DFT results

Formula  Symmetry  Functional  E_f [eV per atom]
monoclinic vanadium diselenide  #12  r2SCAN+rVV10  -0.84
monoclinic Li3Y2ScTe6  #12  r2SCAN+rVV10  -1.48
tetragonal BaIrPdAs2  #119  r2SCAN  -0.72
LaPo2  P4/nmm  r2SCAN+rVV10  -1.37